Calculated properties

When YScN2 (space group C2/m) is calculated with WC (remark: doubtful: it includes the strain energy of another functional's geometry), the formation energy from the elements is -2.17 eV per atom. When AlSc2CSn (space group P4/mmm) is calculated with GGA-PBEsol, the formation energy from the elements is -0.60 eV per atom.